DFT results

ZrRu2Si2 (I4/mmm) was studied in r2SCAN meta-GGA, where its ρ equals 7.48 g/cm^3, its ΔE vs. competing phases equals 26 meV per atom, its atomisation energy per atom equals 6.36 eV/atom and its density of states at the Fermi energy equals 0.32 per eV per atom.

Within r2SCAN meta-GGA, In4Se3S3 (I4_1md) is found to have a ρ of 4.99 g/cm^3, a ΔE vs. competing phases of 18 meV per atom and an atomisation energy per atom of 3.32 eV/atom.

Within r2SCAN meta-GGA, Nb3N2 (I4/mmm) is found to have a ρ of 8.31 g/cm^3, a ΔE vs. competing phases of 119 meV per atom, an atomisation energy per atom of 6.82 eV/atom and a density of states at the Fermi energy of 0.45 per eV per atom.

Within r2SCAN meta-GGA, MgZnAs4 (P222_1) is found to have a ρ of 4.75 g/cm^3, a ΔE vs. competing phases of 59 meV per atom and an atomisation energy per atom of 2.73 eV/atom.

Within r2SCAN+rVV10, Tl2GaCl9 (C222_1) is found to have a ρ of 3.78 g/cm^3, a ΔE vs. competing phases of 21 meV per atom and an atomisation energy per atom of 2.69 eV/atom.

Within r2SCAN meta-GGA, Mg2CoNiIr2 (Ama2) is found to have a ρ of 10.52 g/cm^3, a ΔE vs. competing phases of 19 meV per atom, an atomisation energy per atom of 4.78 eV/atom and a density of states at the Fermi energy of 0.52 per eV per atom.

Mg2PdO4 (Imma) was studied in r2SCAN meta-GGA, where its ρ equals 4.77 g/cm^3, its ΔE vs. competing phases equals 17 meV per atom and its atomisation energy per atom equals 4.63 eV/atom.

Within r2SCAN meta-GGA, Y4BiSb3 (P6_3/mmc) is found to have a ρ of 6.32 g/cm^3, a ΔE vs. competing phases of 12 meV per atom, an atomisation energy per atom of 4.62 eV/atom and a density of states at the Fermi energy of 0.15 per eV per atom.

Within DFT (PBEsol), PdPt3Bi4 (P-3m1) is found to have a ρ of 14.10 g/cm^3, a ΔE vs. competing phases of 2 meV per atom and a density of states at the Fermi energy of 0.48 per eV per atom.

Within r2SCAN meta-GGA, SrZr4Al2C3 (P-3m1) is found to have a ρ of 5.07 g/cm^3, an atomisation energy per atom of 6.07 eV/atom and a density of states at the Fermi energy of 0.496 per eV per atom.

Ac4Pd2ThTe8 (I-4) was studied in r2SCAN+rVV10, where its ρ equals 7.92 g/cm^3, its ΔE vs. competing phases equals 58 meV per atom and its atomisation energy per atom equals 4.94 eV/atom.

Within r2SCAN meta-GGA, Co3Pt4 (R-3m) is found to have a ρ of 16.54 g/cm^3, a ΔE vs. competing phases of 70 meV per atom, an atomisation energy per atom of 5.35 eV/atom and a density of states at the Fermi energy of 0.82 per eV per atom.

Sr3NiNb2O9 (P-3c1) was studied in r2SCAN+U, where its ρ equals 5.67 g/cm^3.

Within r2SCAN+rVV10, Mg3SiSe (R-3m) is found to have a ρ of 2.64 g/cm^3, a ΔE vs. competing phases of 55 meV per atom and an atomisation energy per atom of 3.25 eV/atom.

Within r2SCAN meta-GGA, RbNa2Tl2In2I7 (I4/mmm) is found to have a ρ of 4.68 g/cm^3, a ΔE vs. competing phases of 27 meV per atom and an atomisation energy per atom of 2.49 eV/atom.

Within r2SCAN+rVV10, Ni2Pd3Te5Se5 (Cm) is found to have a ρ of 7.56 g/cm^3, a ΔE vs. competing phases of 33 meV per atom, an atomisation energy per atom of 3.59 eV/atom and a density of states at the Fermi energy of 0.48 per eV per atom.